First-principles data

With RPBE//rev-vdW-DF2, we obtain for the reaction CH2CCH* → CH2CC* + H* on Al/Cu-terminated θ-CuAl2(101) (remark: not checked against measurements) a ΔrE for separately adsorbed species of 0.60 eV.
With r2SCAN+rVV10//rev-vdW-DF2, we obtain for the reaction Al(Me-amd)(C2H5)* → Al(Me-amd)* + C2H5* on Al-terminated Ni2Al3(10-11) (Me-amd: N,N'-dimethylacetamidinate) (remark: this method puts whole depositions too far uphill) a ΔrE for separately adsorbed species of 0.15 eV.
Calculations on the reaction CH3C(CH2)OH* → CH3C(CH)OH* + H* on Al/Ru-terminated RuAl(110) with rev-vdW-DF2 (remark: not checked against measurements) yield a ΔrE for separately adsorbed species of -0.41 eV.
Calculations on dissociation of adsorbed HN(CH3)2 into N(CH3)2* and H* on Al-terminated ZrAl3(110) (D0₂₃ structure) with optB88-vdW//rev-vdW-DF2 (remark: not checked against measurements) yield a ΔrE for separately adsorbed species of -0.70 eV.